Calculations on Li2O in Fm-3m (gap: G0W0, wavelength: 589, thickness: 500) with r2SCAN with independent particles and G0W0's gap, at 589 nm yield a refractive index at 589 nm of 1.57 and a 589 nm birefringence of 0.000. Experiment gives it a refractive index of 1.644 (cubic, at 589 nm, 298 K).